Task: estimate the OFR2 result for In on the Pd site (site 1 of 5) in MgPd<sub>14</sub>Sb in P4/mmm (on 1 of 28 sublattice sites) (remark: doubtful: it includes the strain energy of another functional's geometry).
Answer: substitution energy E<sub>sub</sub> -1.78 eV